We ran r²SCAN+U on Na5FeO4 (Pbca) and found that its electron effective mass is 0.50 m_e. We ran r²SCAN+rVV10 on monoclinic InIrCl6 (C2) and found that its electron effective mass is 2.60 m_e.